- HfMoN2 (P-6m2): DFT (r2SCAN) (remark: doubtful) electron-phonon resistivity at 300 K 129.2 micro-ohm cm
- TiRuPtSi2 (I-4m2): PET-OMat-S (machine-learned potential) Hill shear modulus 63.85 GPa, Young's modulus (Voigt–Reuss–Hill average) 171.5 GPa, elastic stiffness c11 263.9 GPa, elastic stiffness c12 153.7 GPa, elastic stiffness c13 120.9 GPa, elastic stiffness c33 318.4 GPa
- B2AsSb (R3m), (11-20)-plane biaxial strain: +1.5%: HSE06@PBE calculated band gap E_g 1.10 eV
- SrSi (Cmcm), constrained to the BaSi lattice: DFT-PBEsol average distance from each atom to its closest neighbor 2.921 Å, average Sr-site bond length (15 nearest neighbors) 3.756 Å
- cubic LuH2: DFT-PBEsol elastic stiffness c44 81.89 GPa, direction-averaged Drude plasma frequency 5.144 eV, orientation-averaged ρλ product 13.70 10⁻¹⁶ Ω m², Poisson's ratio from the Hill-averaged bulk and shear moduli 0.228, v_L (polycrystal) 4.383 km s⁻¹, transverse sound velocity v_t of the polycrystalline aggregate 2.601 km s⁻¹
- Cr3Si-type Nb3Sb: DFT-PBE (remark: doubtful) density of states N(E) averaged over approximately E_F ± 0.4 eV 0.601 states/eV per atom
- KInSe2 (I4/mcm): DFT-PBEsol (remark: without LO-TO splitting) top zone-centre optical mode 229 cm⁻¹
- AlB2As3 (I-4m2): DFT-PBEsol calculated lowest direct bandgap 0.560 eV
- Au (Fm-3m): DFT (LDA) bulk modulus K 193 GPa; vs expt.: bulk modulus 167 GPa
- TiAgGa2 (P4/mmm): DFT-PBEsol Debye temperature Θ_D from the average sound velocity 355.8 K
- AlB2-type TaB2 (P6/mmm), uniaxial strain ε = -2.4% along [11-20]: DFT-PBE density of states N(E) averaged over approximately E_F ± 0.2 eV 0.345 states/eV per atom, average band velocity magnitude at E_F 8.479 10⁵ m/s, strain energy 9.218 meV atom⁻¹, uniaxial stress σ (positive in tension) -12.97 GPa
- PbS (P63/mmc): DFT-PBEsol Debye temperature Θ_D from the average sound velocity 209.0 K; vs expt.: PbS (Fm-3m): Debye temperature 228 K